DFT results

When tetragonal chromium selenide bromide (space group P4<sub>2</sub>/mmc, no. 131) is calculated with r2SCAN, averaged at 300 K, the average hole effective mass is 0.27 m₀.

We ran HSE06, on the structure from r2SCAN+rVV10 on LiBaF3 (space group Pm-3m) and found that its ε<sub>∞</sub> (HSE06) is 2.45.

When monoclinic ZnHgAsO<sub>4</sub> (space group C2/m, no. 12) is calculated with r2SCAN+rVV10, the cell volume per atom is 15.9 A^3/atom.

We ran r2SCAN+rVV10 on trigonal Dy<sub>4</sub>O<sub>3</sub>Cl<sub>6</sub> (space group P-31m, no. 162) (temperature: 300) and found that its largest principal value of the lattice thermal conductivity tensor at room temperature from r²SCAN with van der Waals interactions is 5.6 W/m-K, its isotopically pure average lattice thermal conductivity at room temperature (r2SCAN, BTE) is 3.95 W/m-K, its fractional four-phonon contribution to the inverse lifetime of heat-carrying phonons at room temperature from Boltzmann transport theory at the r2SCAN level is 16 % and its cutoff MFP giving half of the total lattice thermal conductivity at room temperature by the BTE with the r2SCAN meta-GGA is 21.6 nm.

When HfGeSb2Te6 (space group Cm) is calculated with r2SCAN+rVV10, the magnetic moment per atom is 0.00 μB per atom.

We ran DFT (PBE) on orthorhombic Ac<sub>3</sub>Ga intermetallic (space group Cmcm, no. 63) and found that its calculated E<sub>gap</sub> is 0.00 eV.

We ran r2SCAN meta-GGA on CsLi3F4 (space group P-62c) and found that its ρ<sub>calc</sub> is 3.11 g/cm^3, its energy above the convex hull of competing phases is 44 meV atom⁻¹ and its crystal binding energy relative to isolated atoms is 4.17 eV/atom.

When tetragonal RhCeGeN (space group P4/nmm, no. 129) is calculated with r2SCAN meta-GGA, the cell volume per atom is 17.2 A^3/atom.

When trigonal yttrium scandium telluride (YScTe<sub>2</sub>) (space group P-3m1, no. 164) is calculated with r2SCAN+rVV10, the cell volume per atom is 27.3 A^3/atom.

When cubic strontium chloride is calculated with r2SCAN meta-GGA, the formation energy from the elements is -2.85 eV/atom. Measurements on it find a formation enthalpy of -828.4 kJ/mol (298 K).

When tetragonal Na<sub>2</sub>Pd intermetallic (space group I4/mmm, no. 139) (nonmagnetic calculation) is calculated with r2SCAN meta-GGA, the formation energy from the elements is -0.01 eV/atom.

We ran DD-r2SCANH with spin-orbit coupling on rhombohedral gold scandium sulfide (AuScS<sub>2</sub>) (space group R-3m, no. 166) and found that its DD-r2SCANH minimum direct gap minus fundamental gap is 0.97 eV.

We ran HSE06 hybrid DFT on trigonal KNaCa<sub>2</sub>C<sub>2</sub>O<sub>6</sub>F<sub>2</sub> (space group P-3m1, no. 164) and found that its calculated E<sub>gap</sub> is 5.74 eV.

We ran r2SCAN+rVV10 on Nd3AlN (space group Pm-3m) (remark: 4f moments left out) and found that its magnetic moment per atom is 0.00 μB per atom.

We ran r2SCAN+rVV10 on orthorhombic lithium zinc bromide (space group Pmn2<sub>1</sub>, no. 31) and found that its formation energy from the elements is -1.41 eV/atom.

We ran r2SCAN+rVV10 on rhombohedral calcium yttrium sulfide (CaYS<sub>2</sub>) (space group R-3m, no. 166) and found that its calculated E<sub>gap</sub> is 0.00 eV.